First-principles data

At the r²SCAN+rVV10 level, monoclinic Tl3NdDy2Te6 in C2/m, #12 shows an average atomic basin volume of thallium from Bader analysis of 31.9 Å3, an average atomic basin volume of neodymium from Bader analysis of 21.4 Å3, an average atomic basin volume of dysprosium from Bader analysis of 18.1 Å3 and an average atomic basin volume of tellurium from Bader analysis of 43.6 Å3.